{"formula": "Ba1 H6 Ru1 Sr1", "sg": "F-43m, No. 216", "xc": "r2SCAN meta-GGA", "formation energy [eV/atom]": -0.7}
{"formula": "Bi1 O3 Tm1", "sg": "C2/c, No. 15", "xc": "HSE06 hybrid DFT", "remark": "4f levels left out", "calculated band gap [eV]": 4.2}
{"formula": "sodium iodate (NaIO3)", "sg": "Pnma, No. 62", "case": "(010)-oriented surface", "xc": "r2SCAN meta-GGA", "surface energy [J/m2]": 0.4}
{"formula": "La2 O6 Ti1 V1", "sg": "P21/c, No. 14", "xc": "r2SCAN+U", "bulk modulus [GPa]": 165}